First-principles data

Q: What does DFT (r2SCAN) give for Y2CuZn3Ga4 (P-4m2)?
A: The modulus of rigidity is 44.1 GPa, the elastic modulus is 114 GPa, the lateral contraction ratio ν is 0.29, the mass per unit volume is 6.74 g/cm3, the incompressibility K is 89.7 GPa and the universal anisotropy index (5G_V/GR + KV/KR − 6) is 0.36.

Q: What does DFT (r2SCAN) give for Lu3TaO7 (C2221)?
A: The modulus of rigidity is 91.2 GPa, the elastic modulus is 230 GPa, the lateral contraction ratio ν is 0.26, the mass per unit volume is 9.68 g/cm3, the incompressibility K is 156 GPa and the universal anisotropy index (5G_V/GR + KV/KR − 6) is 0.29.

Q: What does DFT (r2SCAN) give for tetragonal Al₄Rh₂Co (P4/mmm)?
A: The modulus of rigidity is 73.9 GPa, the elastic modulus is 192 GPa, the lateral contraction ratio ν is 0.30, the mass per unit volume is 6.23 g/cm3, the incompressibility K is 159 GPa and the universal anisotropy index (5G_V/GR + KV/KR − 6) is 0.28.

Task: estimate the DFT (r2SCAN) result for ScNbB4 (Immm).
Answer: modulus of rigidity 248 GPa, elastic modulus 559 GPa, lateral contraction ratio ν 0.13, mass per unit volume 5.30 g/cm3, incompressibility K 247 GPa and universal anisotropy index (5G_V/GR + KV/KR − 6) 0.16

Q: What does DFT (r2SCAN) give for Ta5Nb4W (P4/mmm)?
A: The modulus of rigidity is 51.7 GPa, the elastic modulus is 143 GPa, the lateral contraction ratio ν is 0.38, the mass per unit volume is 13.6 g/cm3, the incompressibility K is 199 GPa and the universal anisotropy index (5G_V/GR + KV/KR − 6) is 0.12.

Task: estimate the DFT (r2SCAN) result for tetragonal Pd₂BaAsP (I4/mmm).
Answer: modulus of rigidity 40.6 GPa, elastic modulus 103 GPa, lateral contraction ratio ν 0.27, mass per unit volume 7.37 g/cm3, incompressibility K 71.9 GPa and universal anisotropy index (5G_V/GR + KV/KR − 6) 0.19

Q: What does r2SCAN+U give for Ba3Nb2MoO9 (P-3m1)?
A: The modulus of rigidity is 94.7 GPa, the elastic modulus is 240 GPa, the lateral contraction ratio ν is 0.27, the mass per unit volume is 6.68 g/cm3, the incompressibility K is 171 GPa and the universal anisotropy index (5G_V/GR + KV/KR − 6) is 0.14.

Task: estimate the DFT (r2SCAN) result for TbRu2P2 (I4/mmm).
Answer: modulus of rigidity 108 GPa, elastic modulus 269 GPa, lateral contraction ratio ν 0.24, mass per unit volume 9.02 g/cm3, incompressibility K 169 GPa and universal anisotropy index (5G_V/GR + KV/KR − 6) 0.29